First-principles data

With PBEsol, we obtain for Pt<sub>5</sub>PdCu<sub>6</sub> (space group P2/m) a density of states within about 0.4 eV of the Fermi level of 1.058 states/eV per atom, a shear modulus (Hill average) of 67.59 GPa, a Young's modulus (Hill average) of 183.9 GPa, a Poisson's ratio (Hill average) of 0.360, a longitudinal speed of sound in a polycrystal of 4.497 km/s and a transverse speed of sound in a polycrystal of 2.101 km/s.
With PBEsol, we obtain for an Ir<sub>Rh</sub> center (site 1 of 5) in Rh<sub>12</sub>CoNi<sub>3</sub> (space group P4/mmm) (8.33% Ir) a density of states within about 0.4 eV of the Fermi level of 1.454 states/eV per atom, a spin polarisation near the Fermi level of -0.34 % and a largest spin moment on one atom of 1.546 μB.
With rev-vdW-DF2, we obtain for SrPd<sub>2</sub>ZnAl (100) (space group I-4m2) (4.2 Å film) (remark: doubtful: it includes the strain energy of another functional's geometry) a surface energy of 1.07 J/m2.
Calculations on KLiS (space group P6<sub>3</sub>/mmc) with DD-PBE0 yield a calculated widest gap near the Fermi level of 4.888 eV and a calculated gap between filled and empty levels of 4.888 eV.
Calculations on MnFe<sub>7</sub> (010) (space group Cmmm) (5.9 Å film) with PBEsol (remark: doubtful) yield a calculated band gap of 0.00 eV.
With HSE06, we obtain for the (10-10) surface of BaY2S3 (space group P-3m1) (13.8 Å film) a work function of 3.57 eV.
Calculations on Fe<sub>2</sub>Co<sub>2</sub>Ge (space group R-3m) with MACE-MPA-0 (machine-learned potential) (remark: without LO-TO splitting) yield a highest zone-center phonon frequency of 244 cm-1.
With HSE06, we obtain for the (110) surface of Ag5Cu (space group P4/mmm) (4.0 Å film) a work function of 4.40 eV.
With optB86b-vdW, we obtain for Sn<sub>7</sub>Ge<sub>6</sub>Si<sub>3</sub> (space group P3m1) a density of states within about 0.4 eV of the Fermi level of 0.168 states/eV per atom.
Calculations on TiNbCAs (11-20) (space group P-6m2) (4.9 Å film) with PBEsol yield a surface energy of 2.44 J/m2.
With LDA, we obtain for a Na<sub>Nb</sub> center in NbRh (space group P4/mmm) (1 in 16) a density of states within about 0.4 eV of the Fermi level of 0.876 states/eV per atom.
With LDA, we obtain for Bi substituting for Ti in Ti3Ni4 (space group R-3) (1 in 12) (remark: doubtful: it includes the strain energy of another functional's geometry) a substitution energy of 1.26 eV.
With PBEsol, we obtain for La<sub>2</sub>Au<sub>3</sub>AgSi<sub>4</sub> (space group P-4m2) a density of states within about 0.4 eV of the Fermi level of 0.326 states/eV per atom.
With r2SCAN, we obtain for Rb2Li4Ac2BiSb3 (space group Cm) a bulk modulus of 25 GPa.
Calculations on Ba<sub>2</sub>Au<sub>2</sub>SnAs (11-20) (space group P-6m2) (4.6 Å film) with PBEsol yield a surface energy of 0.69 J/m2.
With r2SCAN, we obtain for CoPtNiAl (space group Cm) a density of states within about 0.4 eV of the Fermi level of 0.777 states/eV per atom, a spin polarisation near the Fermi level of -44.49 % and a largest spin moment on one atom of 1.728 μB.
Calculations on Ni<sub>3</sub>Sn (100) (space group I4/mmm) (3.8 Å film) with PET-OMat-S (machine-learned potential) yield a surface energy of 1.58 J/m2.
Calculations on SrPtZn (space group P6<sub>3</sub>/mmc) with HSE12s (remark: doubtful) yield a density of states within about 0.4 eV of the Fermi level of 0.298 states/eV per atom.
With r2SCAN, we obtain for HfCu<sub>2</sub>Si<sub>2</sub> (100) (space group I4/mmm) (5.5 Å film) a surface energy of 1.84 J/m2.
Calculations on CoCuSn<sub>2</sub> (space group P-6m2) with PET-OMat-S (machine-learned potential) yield an elastic constant C44 of 53.70 GPa, a Poisson's ratio (Hill average) of 0.339, a longitudinal speed of sound in a polycrystal of 4.019 km/s, a transverse speed of sound in a polycrystal of 1.982 km/s and an elastic Debye temperature of 251.9 K.
With r2SCAN, we obtain for TaNb<sub>2</sub>Mo<sub>7</sub>W (space group Cm) a calculated band gap of 0.00 eV.
Calculations on a Be<sub>Cr</sub> center in cubic Laves phase TiCr<sub>2</sub> (1 in 16) with r²SCAN+rVV10 yield a substitution energy of 0.47 eV.
With r2SCAN, we obtain for CoPdP (100) (space group P4/nmm) (7.1 Å film) a work function of 4.79 eV.
With OFR2, we obtain for an O<sub>F</sub> center in Li<sub>2</sub>TiF<sub>6</sub> (space group P-31m) (16.7% O) a calculated widest gap near the Fermi level of 2.063 eV and a calculated gap between filled and empty levels of 1.221 eV.